Formula	Space group	Case	Theory	Result	experimental value
Sr3Ga2O6	P21	-	DD-r2SCANH with spin-orbit coupling	excess of the least direct gap over the band gap by DD-r2SCANH 0.03 eV	-
SrAgBi	P6_3/mmc	(10-11) slab	r2SCAN+rVV10	surface energy 0.69 J/m2	-
Cu3SiSe4	I-42m	(110) slab	r²SCAN	surface energy 0.49 J/m2	-
Ta3Al	Cmcm	-	r2SCAN+rVV10	formation energy -0.18 eV/atom	Ta3Al (phase not stated): formation enthalpy = -0.0964 eV/atom (298 K, Knudsen effusion mass spectrometry)